Calculated properties

DFT-PBE run on YSc (P-6m2), +2.4% biaxial strain in the (0001) plane (remark: without LO-TO splitting) finished: highest phonon wavenumber at q = 0 (without LO–TO splitting) = 193 1/cm